DFT results

PBEsol+DMFT predicts that a neutral Se vacancy (site 1 of 3) in V2Se3 (C2/m) (30-atom cell) has a largest lasting moment of a d shell in the paramagnet of 0.698 μB and a largest instantaneous moment of a d shell of 2.082 μB. r2SCAN+SOC predicts that the (11-20) surface of HfTaNb2C4 (R3m) (7.9 Å film) has a density of states within about 0.2 eV of the Fermi level of 0.323 states/eV per atom. DFT (r2SCAN) gives the (001) surface of epsilon-SnCu₃ (Pmmn) (9.6 Å slab) a mean distance to the nearest neighbour of 2.571 Å, a distance between the film's outermost nuclei of 8.122 Å and a shortest distance between two atoms of 2.481 Å. hybrid DFT (HSE06) predicts that W_Hf (6-fold site) in SnVHf₁₀Sb₄ (C2) (substitution level 1/20) has a substitution energy of 1.19 eV. GAM gives N substituting for S (site 3 of 3) in Sc8Se3S4 (C2/m) (1 in 8) (remark: doubtful: it includes the strain energy of another functional's geometry) a substitution energy of 0.70 eV. DFT (r2SCAN) gives the (101) surface of Ti₅GeSb₂ (I4/mcm) (11.5 Å slab) a surface energy of 1.54 J/m². DFT-PBEsol gives the (112̄0) surface of NiPt₂Co (R3̄m) (5.3 Å slab) a net moment of 0.88 μB per atom. SCAN gives C15 V₂Ta a density of states within about 0.4 eV of the Fermi level of 1.295 states/eV per atom. DFT (r2SCAN) gives the (11-20) surface of Cu4Al3 (R3m) (5.4 Å film) a surface energy of 1.31 J/m². WC gives In₂CuPt₉ (P4/mmm) a density of states within about 0.4 eV of the Fermi level of 0.835 states/eV per atom. DFT-PBEsol gives V_F⁰ in RuNa₂F₆ (P3̄1m) (27-atom supercell, referenced to the pure elements) a defect formation energy of 4.14 eV. DFT-PBEsol gives Ga4SbAs3 (Amm2) an energy of mixing from GaAs and GaSb in the P42/mnm structure of 20.10 meV/atom. DFT-PBEsol gives Pd5Cu4 (I4/mmm) an energy of formation of -0.07 eV per atom. DFT (r2SCAN) predicts that Ga₃AlLu₄C₄ (Cm) (remark: doubtful: two programs disagree under PBEsol) has a mean distance from Ga to its 2 nearest neighbours of 2.094 Å. hybrid DFT (HSE06) predicts that Al₂In₂BAs₅ (Cm) has a density of 4.899 g/cm³, a mean distance to the nearest neighbour of 2.346 Å, a lattice constant a of 13.13 Å, a lattice constant b of 3.971 Å, a lattice constant c of 9.870 Å and a β of the conventional cell of 118.2 °. hybrid DFT (HSE06) gives Co_Zn in SnZnAu₂Sr (I4̄m2) (substitution level 1/5) a density of states within about 0.4 eV of the Fermi level of 0.371 states/eV per atom, a spin polarisation near the Fermi level of 0.38 %, a net spin moment of the cell of 2.189 μB and a largest spin moment on one atom of 2.217 μB.